Formula & System & Functional & Remark & Result \\
\hline
amorphous NbN with one Nb atom replaced by W & site-averaged & RPBE on r2SCAN geometries & not checked against measurements; a learned potential made the glass; the electronic state varies in some hops; sites were chosen for an easy hop of the host's atom & barrier to hop into a neighbouring Nb vacancy 1.52 eV; activation energy of the vacancy hop relative to Nb's own (barrier difference less binding) 0.13 eV \\
Cu on Nb's site in amorphous NbN & mean over sites & PBEsol on r2SCAN geometries & not checked against measurements; a learned potential made the glass; some hops end in hardly any well; only 2 sites gave a value; sites were chosen for an easy hop of the host's atom & barrier to hop into a neighbouring Nb vacancy 0.17 eV \\